* Mo<sub>2</sub>FeCsO<sub>8</sub> (P-3), neutral Cu interstitial defect (Cu<sub>i</sub>), 36-atom cell: r2SCAN (remark: not the ground state) M<sub>tot</sub> per cell 14 Bohr magnetons, maximum spin magnetic moment on a single atom 3.926 Bohr magnetons
* ZnN<sub>6</sub> (P1), neutral Cl interstitial defect (Cl<sub>i</sub>), 28-atom cell: r2SCAN M<sub>tot</sub> per cell 1 Bohr magnetons, maximum spin magnetic moment on a single atom 0.137 Bohr magnetons
* ordered inverse spinel TiZn<sub>2</sub>O<sub>4</sub>, Zn-site Fe (Fe<sub>Zn</sub>) (4-fold site), 1 in 8: r2SCAN M<sub>tot</sub> per cell 4 Bohr magnetons, maximum spin magnetic moment on a single atom 3.446 Bohr magnetons
* PbKP (P6<sub>3</sub>mc), neutral K-on-Pb antisite defect (K<sub>Pb</sub>), 24-atom cell: r2SCAN M<sub>tot</sub> per cell 1 Bohr magnetons, maximum spin magnetic moment on a single atom 0.265 Bohr magnetons
* ilmenite-type TiZnO<sub>3</sub> (R-3), Zn-site Pd (Pd<sub>Zn</sub>), 1 in 8: r²SCAN+D3(BJ) M<sub>tot</sub> per cell 2 Bohr magnetons, maximum spin magnetic moment on a single atom 1.288 Bohr magnetons
* NbVO5 (Pnma), Ru substituting for V, 1 in 4: PBEsol M<sub>tot</sub> per cell 1 Bohr magnetons, maximum spin magnetic moment on a single atom 0.409 Bohr magnetons
* ordered In<sub>0.5</sub>Al<sub>0.5</sub>P<sub>0.75</sub>As<sub>0.25</sub> (P3m1), neutral missing Al atom (v<sub>Al</sub>) (next to 1 As and 3 P), 32-atom cell: LDA (remark: doubtful: the moment doesn't fit the electron count, so bands are partly filled on this k-mesh) M<sub>tot</sub> per cell 1.338 Bohr magnetons, maximum spin magnetic moment on a single atom 0.306 Bohr magnetons
* Sr2SnO4 (P42/ncm), Mn substituting for Sn, 1 in 4: r2SCAN (remark: doubtful) M<sub>tot</sub> per cell 3 Bohr magnetons, maximum spin magnetic moment on a single atom 2.641 Bohr magnetons
* GaNi<sub>2</sub>Co<sub>5</sub> (Amm2), Ga-site Pb (Pb<sub>Ga</sub>), 1 in 4: r²SCAN+rVV10 (remark: doubtful) M<sub>tot</sub> per cell 39.15 Bohr magnetons
* sillimanite (Al<sub>2</sub>SiO<sub>5</sub>) (Pnma), Al-site Te (Te<sub>Al</sub>) (4-fold site), 1 in 16: LDA M<sub>tot</sub> per cell 0.999 Bohr magnetons, maximum spin magnetic moment on a single atom 0.370 Bohr magnetons
* Rb2CaZn2S4 (C2/m), In substituting for Zn, 1 in 8: PBEsol (remark: doubtful: it relaxed to a cell whose proportions differ from the given one's by over 8%) M<sub>tot</sub> per cell 0.750 Bohr magnetons, maximum spin magnetic moment on a single atom 0.147 Bohr magnetons
* K2Ca2SbBi (P4mm), Ge substituting for Bi, 1 in 4: r²SCAN+D3(BJ)-ATM M<sub>tot</sub> per cell 1 Bohr magnetons, maximum spin magnetic moment on a single atom 0.391 Bohr magnetons
* AlIn<sub>6</sub>P<sub>4</sub>As<sub>3</sub> (Cm), neutral missing In atom (v<sub>In</sub>) (site 5 of 6), 42-atom cell: PBEsol (remark: doubtful: the moment doesn't fit the electron count, so bands are partly filled on this k-mesh) M<sub>tot</sub> per cell 0.671 Bohr magnetons, maximum spin magnetic moment on a single atom 0.131 Bohr magnetons
* sphalerite ZnTe, Zn-site Mn (Mn<sub>Zn</sub>), 1 in 16: r²SCAN+rVV10 M<sub>tot</sub> per cell 5 Bohr magnetons, maximum spin magnetic moment on a single atom 4.461 Bohr magnetons
* Ti<sub>7</sub>AgZn<sub>6</sub>O<sub>21</sub> (R3), far pair: TM M<sub>tot</sub> per cell 2 Bohr magnetons, maximum spin magnetic moment on a single atom 0.656 Bohr magnetons
* TiYSi<sub>2</sub>O<sub>7</sub> (C2), neutral missing O atom (v<sub>O</sub>) (site 2 of 4), 33-atom cell: r2SCAN M<sub>tot</sub> per cell 3 Bohr magnetons, maximum spin magnetic moment on a single atom 0.771 Bohr magnetons
* ordered CdS<sub>0.25</sub>Te<sub>0.75</sub> (Pmm2), Cd-site Sb (Sb<sub>Cd</sub>) (next to 4 Te), 1 in 16: r2SCAN (remark: doubtful: the moment doesn't fit the electron count, so bands are partly filled on this k-mesh) M<sub>tot</sub> per cell 0.750 Bohr magnetons, maximum spin magnetic moment on a single atom 0.282 Bohr magnetons
* Heusler HfCo2Sn (Fm-3m), Ni substituting for Co, 1 in 16: HSE06 (remark: doubtful) M<sub>tot</sub> per cell 17 Bohr magnetons
* L12 CrPt3 (Pm-3m), Ag substituting for Cr, 1 in 8: r2SCAN (remark: doubtful) M<sub>tot</sub> per cell 20.39 Bohr magnetons
* IrRuSrO<sub>6</sub> (P312), neutral Sr interstitial (Sr<sub>i</sub>), 27-atom cell: r²SCAN+rVV10 (remark: doubtful) M<sub>tot</sub> per cell 5 Bohr magnetons, maximum spin magnetic moment on a single atom 1.449 Bohr magnetons
* CsNa2H3 (Immm), neutral H vacancy (4-fold site), 30-atom cell: r2SCAN M<sub>tot</sub> per cell 1 Bohr magnetons, maximum spin magnetic moment on a single atom 0.018 Bohr magnetons
* Sc<sub>4</sub>Sr<sub>3</sub>O<sub>9</sub> (R3), Sr-site K (K<sub>Sr</sub>) (site 3 of 3), 1 in 6: PBEsol M<sub>tot</sub> per cell 0.963 Bohr magnetons, maximum spin magnetic moment on a single atom 0.203 Bohr magnetons
* SnFe<sub>2</sub>ScO<sub>6</sub> (R3), Sn-site Bi (Bi<sub>Sn</sub>), 1 in 4: HSE03 (remark: doubtful: the cells may be in different spin or electronic states, so their differences needn't come from the stated change) M<sub>tot</sub> per cell 3 Bohr magnetons
* ordered InP<sub>0.375</sub>As<sub>0.25</sub>Sb<sub>0.375</sub> (Cm), neutral missing In atom (v<sub>In</sub>) (site 8 of 8), 48-atom cell: r2SCAN (remark: doubtful) M<sub>tot</sub> per cell 0.063 Bohr magnetons, maximum spin magnetic moment on a single atom 0.038 Bohr magnetons
* trirutile Ta<sub>2</sub>NiO<sub>6</sub>, Ni-site Fe (Fe<sub>Ni</sub>), 1 in 4: EV93 M<sub>tot</sub> per cell 9.999 Bohr magnetons, maximum spin magnetic moment on a single atom 3.667 Bohr magnetons
* RuAgKCl<sub>6</sub> (P312), Cl-site Se (Se<sub>Cl</sub>), 16.7% Se: PBEsol M<sub>tot</sub> per cell 1 Bohr magnetons, maximum spin magnetic moment on a single atom 0.492 Bohr magnetons
* Al<sub>4</sub>CO<sub>4</sub> (Cmc2<sub>1</sub>), O-site Br (Br<sub>O</sub>) (site 2 of 3), 1 in 16: r2SCAN M<sub>tot</sub> per cell 1 Bohr magnetons, maximum spin magnetic moment on a single atom 0.098 Bohr magnetons
* trirutile VTa<sub>2</sub>O<sub>6</sub>, vanadium-site Cu (Cu<sub>V</sub>), 1 in 4: r²SCAN+rVV10 (remark: not the ground state) M<sub>tot</sub> per cell 8 Bohr magnetons, maximum spin magnetic moment on a single atom 2.055 Bohr magnetons
* beta-CuCNS (P6<sub>3</sub>mc), Cu-site Ta (Ta<sub>Cu</sub>), 1 in 8: HSE06 M<sub>tot</sub> per cell 2 Bohr magnetons
* BiMnS<sub>2</sub>Br (C2/m), neutral missing S atom (v<sub>S</sub>) (4-fold site), 30-atom cell: LDA (remark: not the ground state) M<sub>tot</sub> per cell 30 Bohr magnetons, maximum spin magnetic moment on a single atom 4.271 Bohr magnetons
* AgPS<sub>4</sub> (P-1), neutral missing S atom (v<sub>S</sub>) (site 2 of 4), 36-atom cell: r²SCAN+D4 (remark: doubtful) M<sub>tot</sub> per cell 0.000 Bohr magnetons
* ordered Cd<sub>0.2</sub>Hg<sub>0.4</sub>Zn<sub>0.4</sub>Te (P1), Zn-site Sn (Sn<sub>Zn</sub>) (site 2 of 2), 1 in 6: BLYP M<sub>tot</sub> per cell 0.002 Bohr magnetons, maximum spin magnetic moment on a single atom 0.000 Bohr magnetons